BaZnSbTe4 (No. 12) by r2SCAN → net magnetic moment μ 0.00 μB per atom
CaSiF6 (Fm-3m) by HSE06 → calculated band-gap energy 9.77 eV
Cr2Si5O12 (No. 2) by r²SCAN+U → density ρ 2.53 g cm⁻³, E_compound − E_competing phases 71 meV/atom
Pt2O3 (No. 36) by r2SCAN → E_form -0.53 eV per atom
SiS2 (No. 14) by vdW-DF-cx → density ρ 2.26 g cm⁻³, E_compound − E_competing phases -416 meV/atom; vs experiment: SiS2 (orthorhombic, Ibam): density 2.02 g/cm³
Ru3P4 (No. 62) by r²SCAN+rVV10 → E_form -0.56 eV per atom
orthorhombic Y2TiO5 (Pnma) by r2SCAN → net magnetic moment μ 0.00 μB per atom
Hf4B2O11 (No. 15) by the learned potential PET-MAD, at its own relaxed structure and not DFT's → equilibrium volume predicted by a machine-learned interatomic potential 10.99 Å³/atom, MLIP formation energy (MLIP-relaxed structures) -3.407 eV per atom, MLIP energy above competing phases (MLIP-relaxed structures) 46 meV/atom